Calculated properties

Within DFT-r2SCAN, L12 ZrRh3 (space group Pm-3m) is found to have a shear modulus of 121 GPa and a Young's modulus of 308 GPa. Re3B (space group R-3c) was studied in DFT-r2SCAN, where its shear modulus equals 164 GPa and its Young's modulus equals 427 GPa. Within DFT-r2SCAN, K2Nb3SbO11 (space group P-1) is found to have a shear modulus of 96 GPa and a Young's modulus of 242 GPa. Within r²SCAN+U+rVV10, Ag2VO(SO4)2 (space group Cc) is found to have a shear modulus of 18 GPa and a Young's modulus of 47 GPa. Within DFT-r2SCAN, Cs6BaCl8 (space group Fm-3m) is found to have a shear modulus of 6 GPa and a Young's modulus of 15 GPa. Y2SbS3 (space group P-3m1) was studied in r²SCAN+rVV10, where its shear modulus equals 17 GPa and its Young's modulus equals 43 GPa. V3MnGa2N2 (space group P63/mmc) was studied in DFT-r2SCAN, where its shear modulus equals 100 GPa and its Young's modulus equals 248 GPa. Pd3In (space group P63/mmc) was studied in DFT-r2SCAN, where its shear modulus equals 42 GPa and its Young's modulus equals 115 GPa. Within DFT-r2SCAN, Sr2Al2TiO7 (space group P-421m) is found to have a shear modulus of 44 GPa and a Young's modulus of 114 GPa. Within DFT-r2SCAN, Ba4Sc3O10 (space group I4/mmm) is found to have a shear modulus of 47 GPa and a Young's modulus of 124 GPa. YMn2Si2 (space group I4/mmm) was studied in DFT-r2SCAN, where its shear modulus equals 90 GPa and its Young's modulus equals 219 GPa. Within DFT-r2SCAN, Sc2Hf2Mn6NiAl (space group P-3m1) is found to have a shear modulus of 74 GPa and a Young's modulus of 174 GPa. Mn2HfAl (space group Fm-3m) was studied in DFT-r2SCAN, where its shear modulus equals 49 GPa and its Young's modulus equals 123 GPa. alpha-Zn2V2O7 was studied in DFT-r2SCAN, where its shear modulus equals 32 GPa and its Young's modulus equals 81 GPa. Mn3Cu4Si (space group R-3m) was studied in DFT-r2SCAN, where its shear modulus equals 53 GPa and its Young's modulus equals 137 GPa. Zr11P4S24 (space group C2/m) was studied in r²SCAN+rVV10, where its shear modulus equals 23 GPa and its Young's modulus equals 57 GPa. Within DFT-r2SCAN, Ca3LaCo4N4 (space group P-42m) is found to have a shear modulus of 52 GPa and a Young's modulus of 135 GPa. NaLa2Ta3O11 (space group Pn-3) was studied in DFT-r2SCAN, where its shear modulus equals 41 GPa and its Young's modulus equals 109 GPa. NbO2I (space group Pnma) was studied in r²SCAN+D4, where its shear modulus equals 26 GPa and its Young's modulus equals 64 GPa. FeCoIr2 (space group I-4m2) was studied in DFT-r2SCAN, where its shear modulus equals 123 GPa and its Young's modulus equals 318 GPa. Within DFT-r2SCAN, Th2COSe (space group P3m1) is found to have a shear modulus of 58 GPa and a Young's modulus of 148 GPa. Within DFT-r2SCAN, La2MoO6 (space group P21/c) is found to have a shear modulus of 55 GPa and a Young's modulus of 145 GPa. Cu6B12O25 (space group P1) was studied in r²SCAN+U, where its shear modulus equals 106 GPa and its Young's modulus equals 265 GPa. Within DFT-r2SCAN, FeCoSi (space group Pnma) is found to have a shear modulus of 62 GPa and a Young's modulus of 167 GPa.